Simulation summary

r2SCAN run on WRhPt (110) surface [I4mm, no. 107], 5.8-Å-thick slab finished: theoretical energy band gap = 0.00 eV
MVS run on W₃MoC₄ (100) surface [Imm2, no. 44], 4.3-Å-thick slab finished: density of electronic states g(E) within roughly 0.2 eV on either side of the Fermi level = 0.599 states/eV per atom
HSE06 run on K₂HfTaO₆ [Fm3̄m, no. 225], neutral v(K) center, 40-atom simulation cell, with respect to the elemental phases (remark: doubtful: it includes the strain energy of another functional's geometry) finished: E_f = 5.42 eV
PET-OMat-S (machine-learned potential) run on Ti4Nb3Pt2 [P-3m1], (10-10) surface, 7.7 Å film finished: surface energy γ = 2.23 J/m²
HSE06 run on CsAgBr₂, (100) film, approximately 10 Å thick, with Li on the outermost Ag sites finished: VBM depth below vacuum = 6.05 eV
LDA run on TlGeI₃ [Pnma, no. 62], Mg(Tl) center, sublattice concentration 1/8 finished: substitution energy = 0.69 eV
PET-OMat-S (machine-learned potential) run on AuAgCu₂ (110) surface [Pmmm, no. 47], 6.6-Å-thick slab finished: surface energy γ = 1.00 J/m²
HSE12s run on Zr₆RuTeSe [P6̄, no. 174] finished: density of electronic states g(E) within roughly 0.4 eV on either side of the Fermi level = 0.595 states/eV per atom, Hill-averaged shear modulus GH = 67.01 GPa, aggregate Young's modulus Y (VRH) = 171.4 GPa, Γ-point frequency of the computational cell's topmost phonon branch = 233.1 cm^-1, ΔE_mix vs. P6̄2m Zr₆RuTe₂ and P6̄2m Zr₆RuSe₂ = 0.333 meV atom⁻¹, Poisson's ratio (Voigt–Reuss–Hill average) = 0.279
PET-OMat-S (machine-learned potential) run on Mg₆Ga₅N [R3̄c, no. 167], Si(Ga) center (10-fold site), sublattice concentration 1/10 finished: substitution energy = 0.47 eV
HSE06 run on SnSb2TeSe3 [P1] finished: theoretical energy band gap = 0.27 eV
vdW-DF-cx run on TiAu₄ [C2/m, no. 12], Co(Au) center, sublattice concentration 1/24 (remark: doubtful: it includes the strain energy of another functional's geometry) finished: substitution energy = 0.20 eV
HSE12s run on Sr₃CaZn₂ (110) surface [P4/mmm, no. 123], 5.5-Å-thick slab finished: theoretical energy band gap = 0.00 eV
r2SCAN run on CaRh₂B₂ (010) surface [Fddd, no. 70], 6.9-Å-thick slab finished: surface energy γ = 1.82 J/m²
r2SCAN+D3(BJ)-ATM run on CsLaTe₂ (112̄0) surface [R3̄m, no. 166], 9.4-Å-thick slab finished: surface energy γ = 0.50 J/m²
HSE06 run on Ruddlesden–Popper Sr₃Ti₂O₇ [I4/mmm, no. 139], Ag(Sr) center (12-fold site), sublattice concentration 1/6 finished: theoretical largest spacing between adjacent energy levels near the Fermi level = 2.008 eV, theoretical energy separation between the highest filled and lowest empty states = 0.543 eV, cell spin magnetic moment = 1 μ_B, largest local spin magnetic moment μ_spin = 0.576 μ_B; vs experiment: undoped Sr3Ti2O7 (layered perovskite, I4/mmm): band gap 3.2 eV
r2SCAN run on Cd₅ZnSe₆ [P3m1, no. 156] finished: lattice parameter along the a axis = 4.278 Å, c = 21.11 Å